Calculated properties

PET-OMAD-S+D3(BJ) (machine-learned potential) predicts that Mg3SSe2 (P3m1, No. 156) has an E_f of -1.27 eV atom⁻¹.
r2SCAN meta-GGA gives TaWCo3Cu (R3m, No. 160) an E_f of 0.03 eV atom⁻¹.
r²SCAN+SOC predicts that Mo4Ag3 (Fmmm, No. 69) (remark: doubtful: it includes the strain energy of another functional's geometry) has an E_f of 0.47 eV atom⁻¹.
DFT (PBEsol) gives In6P3NSb2 (P3m1, No. 156) an E_f of 0.03 eV atom⁻¹.
MACE-MPA-0 (machine-learned potential) gives Sr2RuAlO6 (Fm-3m, No. 225) (remark: not the ground state) an E_f of -2.45 eV atom⁻¹.
SevenNet-0 (machine-learned potential) predicts that Pd2GeSe6 (C2/m, No. 12) (remark: doubtful: it includes the strain energy of another functional's geometry) has an E_f of -0.22 eV atom⁻¹.
TM predicts that NbMo2SiN2 (P4mm) has an E_f of -0.28 eV atom⁻¹.
r2SCAN meta-GGA predicts that BaCo2Si2 (I4/mmm, No. 139) (remark: doubtful: it includes the strain energy of another functional's geometry) has an E_f of -0.39 eV atom⁻¹.
MACE-MPA-0 (machine-learned potential) gives Ir4Fe (R-3m, No. 166) an E_f of 0.00 eV atom⁻¹.
PET-OMat-S (machine-learned potential) gives Ti2TaMoCu2 (P4mm) an E_f of -0.15 eV atom⁻¹.
DFT-LDA gives Co5Pt4 (I4/mmm, No. 139) (remark: doubtful: it includes the strain energy of another functional's geometry) an E_f of -0.03 eV atom⁻¹.
PET-OMat-S (machine-learned potential) predicts that MnFe2In3 (Cmmm, No. 65) has an E_f of 0.27 eV atom⁻¹.
DFT-LDA predicts that Sc3Ni4Zn2 (C2/m, No. 12) (remark: doubtful: it includes the strain energy of another functional's geometry) has an E_f of -0.43 eV atom⁻¹.
r²SCAN+D3(BJ) predicts that Ga2TeSe (P63mc, No. 186) has an E_f of -0.52 eV atom⁻¹.
HSE06 hybrid DFT predicts that Ru3Ni3GeSi5 (P4mm) has an E_f of -0.51 eV atom⁻¹.
PBE+U predicts that Mg4Fe6MoO16 (Fmm2, No. 42) has an E_f of -2.09 eV atom⁻¹.
SCAN predicts that strontium hexafluorogermanate (SrGeF6) (Fm-3m, No. 225) has an E_f of -3.28 eV atom⁻¹.
HSE06 hybrid DFT gives Cd3HgSSe3 (Pm, No. 6) an E_f of -0.63 eV atom⁻¹.
MACE-MPA-0 (machine-learned potential) gives RbKTe5 (Cm) an E_f of -0.56 eV atom⁻¹.
MACE-MPA-0 (machine-learned potential) predicts that Ti4Pt2Si3Ge (Amm2, No. 38) has an E_f of -0.82 eV atom⁻¹.
DFT (PBEsol) predicts that Mo5Fe3 (Cmmm, No. 65) has an E_f of 0.15 eV atom⁻¹.
HSE06 hybrid DFT predicts that RbCu4Bi3 (P4/mmm) (remark: doubtful: it includes the strain energy of another functional's geometry) has an E_f of 0.00 eV atom⁻¹.
r²SCAN+D3(BJ)-ATM predicts that C6H2B2F2Se4 (P-1) has an E_f of -0.43 eV atom⁻¹.
DFT (PBEsol) predicts that Hf3VN (Pm-3m) has an E_f of -0.70 eV atom⁻¹.